Simulation summary

Compound & Case & Functional & Result \\
\hline
gaseous RhI(CO)2 & name: dicarbonyliodorhodium & ωB97M-V without VV10//ωB97X-D3(BJ) & magnitude of the dipole moment 2.97 D \\
gaseous PtF6 & - & ωB97X-D3(BJ) & permanent electric dipole moment (μ) 0.00 D \\
two-atom system of uncharged Fe and W in free space & lowest electronic state found, positive if the W end is positive & scalar-relativistic r²SCAN & net electric dipole at a pair distance of 0.3 Å -0.90 D; net electric dipole at a pair distance of 0.35 Å 0.94 D; net electric dipole at a pair distance of 0.4 Å -2.10 D; net electric dipole at a pair distance of 0.45 Å -1.13 D; net electric dipole at a pair distance of 0.5 Å -0.81 D; net electric dipole at a pair distance of 0.6 Å 0.32 D \\
two-atom system of uncharged H and Ti in free space & lowest electronic state found, positive if the Ti end is positive & scalar-relativistic r²SCAN & net electric dipole at a pair distance of 0.05 Å 0.34 D; net electric dipole at a pair distance of 0.07 Å 0.46 D; net electric dipole at a pair distance of 0.1 Å 0.46 D; net electric dipole at a pair distance of 0.125 Å 0.36 D; net electric dipole at a pair distance of 0.15 Å 0.25 D; net electric dipole at a pair distance of 0.2 Å 0.06 D \\
gaseous Sn(SiH2Cl)Cl3 & - & ωB97X-D3(BJ) & permanent electric dipole moment (μ) 3.46 D \\
an isolated pair of neutral Cl and Cu atoms & lowest electronic state found, positive if the Cu end is positive & scalar-relativistic r²SCAN & net electric dipole at a pair distance of 1.8 Å 3.79 D \\
gaseous GeMe3(NH2) & name: aminotrimethylgermane & ωB97M-V without VV10//ωB97X-D3(BJ) & magnitude of the dipole moment 1.02 D \\
gaseous LaCl2I & name: dichloroiodolanthanum & ωB97M-V without VV10//ωB97X-D3(BJ) & magnitude of the dipole moment 1.13 D \\